CH3N* → CH3* + N* on Si/Ti-terminated Ti5Si3(0001); optB88-vdW//rev-vdW-DF2 (remark: not checked against measurements; the program warned about an electronic state; an adsorbed atom has sunk below the surface); energy change of the surface reaction, each species adsorbed on its own -2.91 eV
lone N2 molecule on pristine, unsupported monolayer InSe; HSE06-D3(BJ) on r2SCAN+rVV10 geometries (remark: r2SCAN+rVV10 missed its lab check on the few such cases measured; bonds of the sheet break open; partly strain, at r2SCAN+rVV10's lattice constant); transition-state energy E_TS for crossing the membrane, relative to the free gas 3.55 eV; activation energy for permeation from the physisorbed state 3.68 eV; maximum energy along the penetration path relative to the in-pore well 0.94 eV
solution-phase reaction C3H6O3 + [WO4]²⁻ → H2O + [WO3(C3H4O3)]²⁻ (solvent: water), ligand, in any protonation state: L-lactate; r2SCAN-D4/SMD//B3LYP-D4 with no outer waters (remark: not checked against measurements, and ωB97M-V/SMD's mean absolute error on binding constants is 9.3 log units); log_10 K (25 °C) 7.6
N on Si's site with added H near the interface of SiO2 on Si(001) (model 3), 0.8 Å into the amorphous SiO2 from interface 1; HISS (remark: one site in one model; one charge is only metastable; the passivant doesn't stay bonded at the defect; its rebonding leaves an atom further out short of a bond; its depth differs with its charge; the same calculation in HSE06 missed its lab check); defect level (-1/-2) above E_V of silicon 2.68 eV
elementary step AlH(N(CH3)2)* → AlH* + N(CH3)2* over the Al/Ru-terminated RuAl(110) slab; optB88-vdW//rev-vdW-DF2 (remark: this method puts whole depositions too far uphill); energy change of the surface reaction, each species adsorbed on its own 0.76 eV
alpha-Al2O3 (R-3c), Hf on Al's site next to Zr on Al's site, charge -1, spin 1/2, about C1 symmetry, nucleus: O with 2 Al at 1.74 to 1.84 Å, 1 Hf at 2.07 Å and 1 Zr at 2.14 Å, 2.14 Å from the atom with the most spin; r2SCAN on HSE06 geometries; C_Q(¹⁷O) -2.09 MHz; spin density integrated over the atom's Voronoi cell 0.049 electrons
ScAl3 (Pm-3m), Ni randomly substituted for Al, defect-to-lattice-site ratio 12.0:100, corresponding to 16% of the aluminum positions; r2SCAN on PBEsol geometries; approximate Sc share of the projected DOS at the Fermi level 45 %; approximate Al share of the projected DOS at the Fermi level 16 %; approximate Ni share of the projected DOS at the Fermi level 39 %
o-Hf0.5Zr0.5O2 (Pca2_1) anion-doped with S on 1.56% of the anion sublattice, cell and ions relaxed to zero stress, single Hf16Zr16O63S SQS cell; DFT-r2SCAN (remark: not checked against measurements); average high-frequency dielectric constant ε_∞ 4.98
gaseous SiCl3(Me-amd), name: trichloro(N,N'-dimethylacetamidinato)silane; binary-encounter-Bethe (BEB) theory on G0W0 levels//ωB97X-D3(BJ) (remark: not checked against measurements); 10 eV total electron ionisation (EI) cross-section 0.0959 Å²; 12 eV total electron ionisation (EI) cross-section 1.01 Å²; 15 eV total electron ionisation (EI) cross-section 4.14 Å²; 20 eV total electron ionisation (EI) cross-section 10.5 Å²; 30 eV total electron ionisation (EI) cross-section 19.7 Å²; 50 eV total electron ionisation (EI) cross-section 27.1 Å²
single Ta adatom on Pt(111) with both in-plane lattice constants reduced by 3%; r2SCAN+rVV10 (remark: not checked against measurements; the program warned about an electronic state); surface migration energy by the hopping mechanism, easiest direction 0.066 eV
2H-AlN, Mo at the Al position (MoAl), charge 0, spin 1/2, about Cs symmetry, nucleus: Al with 4 N at 1.86 to 1.90 Å, 3.23 Å from the atom with the most spin, mean of 2 alike; r2SCAN on HSE06 geometries (remark: the ground state is unsure; the isotropic part lacks core polarization); ²⁷Al isotropic hyperfine coupling constant 7.62 MHz; ²⁷Al dipolar hyperfine coupling b (A_∥ = a_iso + 2b) 1.18 MHz
N-adsorbed Si(100) (θ = 1.7 N/nm², clean starting surface: p(2×2), buckled dimers), 1.18 nm² surface cell; r2SCAN+rVV10 (remark: a rebuilt layer, which a real surface needn't reach; from a provisional projection); pre-modification mean ICOHP of the Si-Si back bonds that survive, at surface Si that becomes bonded to 1 added N -5.50 eV; back-bond strength as mean ICOHP after modification, intact Si–Si bonds of surface Si bonded to 1 added N -5.56 eV